{"compound": "YInB2N4", "space_group": "Cm", "method": "PBE", "theoretical E_g [eV]": 0.69}